1. amorphous Ga-Zn oxide (Ga:Zn = 1:1), O atom (bonded to 1 Ga and 2 Zn at 1.80 to 1.95 Å) (the 2nd highest in coupling of 3 such), defect-free, quenched sample 6: r2SCAN (remark: such values missed their lab check; a learned potential made the glass) quadrupole coupling C_Q of ¹⁷O 4.73 MHz, field-gradient asymmetry η 0.34
2. a-InGaO (In:Ga = 3:1), O atom (bonded to 3 In at 2.11 to 2.17 Å), defect-free, quenched sample 6: r2SCAN (remark: such values missed their lab check; a learned potential made the glass) quadrupole coupling C_Q of ¹⁷O 4.44 MHz, field-gradient asymmetry η 0.57
3. amorphous In-Zn oxide (In:Zn = 2:1), O atom (of a hydroxyl; neighbours In at 2.28 Å (which has 6 O), In at 2.36 Å (6 O), In at 2.53 Å (4 O); H at 0.995 Å; 0.99 Å from the defect) at interstitial H (charge -1; as a hydroxyl; nearest metals In at 2.4 Å, In at 2.7 Å, In at 2.7 Å, In at 2.8 Å and Zn at 2.8 Å): LAK on r2SCAN geometries (remark: such values missed their lab check; a learned potential made the glass; the structure isn't a minimum in HSE06; it may ionize in a larger cell; metals trap two of the electrons, and in HSE06 such forms are almost never as stable as charge +1) quadrupole coupling C_Q of ¹⁷O -5.10 MHz, field-gradient asymmetry η 0.35
4. a-InZnO (In:Zn = 1:2), O atom (bonded to 2 In and 2 Zn at 1.98 to 2.35 Å), defect-free, quenched sample 3: HSE06 on r2SCAN geometries (remark: such values missed their lab check; a learned potential made the glass) quadrupole coupling C_Q of ¹⁷O 2.56 MHz
5. a-GaZnO (Ga:Zn = 2:1), O atom (bonded to 1 Ga and 3 Zn; 2.84 Å from the defect) at an O vacancy holding one H (charge +1; as H on metal; the missing O was bonded to 2 Ga and 2 Zn; nearest metals Zn at 1.9 Å, Ga at 1.9 Å, Zn at 2.4 Å, Ga at 2.4 Å and Zn at 3.4 Å): r2SCAN (remark: such values missed their lab check; a learned potential made the glass) quadrupole coupling C_Q of ¹⁷O 1.70 MHz, field-gradient asymmetry η 0.38
6. a-In–Ga–Zn–O with cation ratio In:Ga:Zn = 1:1:2, O atom (bonded to 3 In and 1 Zn at 1.95 to 2.29 Å), defect-free, quenched sample 7: HSE06 on r2SCAN geometries (remark: such values missed their lab check; a learned potential made the glass) quadrupole coupling C_Q of ¹⁷O 2.02 MHz
7. a-InZnO (In:Zn = 1:1), O atom (bonded to 2 In and 2 Zn; 3.59 Å from the defect) at an O vacancy holding one H (charge +1; as H on metal; the missing O was bonded to 3 In and 1 Zn; nearest metals Zn at 1.8 Å, In at 2.2 Å, In at 2.3 Å, In at 2.8 Å and In at 2.9 Å): LAK on r2SCAN geometries (remark: such values missed their lab check; a learned potential made the glass) quadrupole coupling C_Q of ¹⁷O 1.57 MHz
8. amorphous In-Ga oxide (In:Ga = 1:2), O atom (neighbours Ga at 1.82 Å (which has 4 O), Ga at 1.85 Å (4 O), In at 2.16 Å (6 O); 3.89 Å from the defect) at an O vacancy (charge +2; the missing O was bonded to 1 In and 2 Ga; nearest metals Ga at 2.1 Å, Ga at 2.2 Å, In at 2.9 Å, In at 3.3 Å and Ga at 3.4 Å): LAK on r2SCAN geometries (remark: such values missed their lab check; a learned potential made the glass) quadrupole coupling C_Q of ¹⁷O 5.66 MHz, field-gradient asymmetry η 0.31
9. amorphous Ga2O3 (a-Ga2O3), O atom (bonded to 3 Ga at 1.86 to 1.95 Å), defect-free, quenched sample 8: HSE06 on r2SCAN geometries (remark: such values missed their lab check; a learned potential made the glass) quadrupole coupling C_Q of ¹⁷O 6.39 MHz
10. a-In–Ga–Zn–O with cation ratio In:Ga:Zn = 3:2:1, O atom (bonded to 2 Ga and 1 Zn; 3.84 Å from the defect) at interstitial H (charge +1; as a hydroxyl; nearest metals Ga at 2.4 Å, Zn at 2.5 Å, Ga at 2.8 Å, Zn at 2.9 Å and Ga at 3.1 Å): r2SCAN (remark: such values missed their lab check; a learned potential made the glass) quadrupole coupling C_Q of ¹⁷O 5.33 MHz, field-gradient asymmetry η 0.38
11. a-In–Ga–Zn–O with cation ratio In:Ga:Zn = 1:2:1, O atom (bonded to 1 In, 1 Ga and 2 Zn; 3.00 Å from the defect) at an O vacancy holding two H (charge +2; as one H on metal and a hydroxyl; the missing O was bonded to 1 In, 1 Ga and 1 Zn; nearest metals Zn at 1.9 Å, Ga at 2.1 Å, In at 2.9 Å, Ga at 3.3 Å and Ga at 3.3 Å): HSE06 on r2SCAN geometries (remark: such values missed their lab check; a learned potential made the glass) quadrupole coupling C_Q of ¹⁷O 3.01 MHz
12. a-GaZnO (Ga:Zn = 5:1), O atom (bonded to 3 Ga; 2.65 Å from the defect) at an O vacancy holding one H (charge +1; as H on metal; the missing O was bonded to 2 Ga and 1 Zn; nearest metals Ga at 2.0 Å, Ga at 2.0 Å, Zn at 2.6 Å, Ga at 3.1 Å and Ga at 3.3 Å): HSE06 on r2SCAN geometries (remark: such values missed their lab check; a learned potential made the glass) quadrupole coupling C_Q of ¹⁷O 6.41 MHz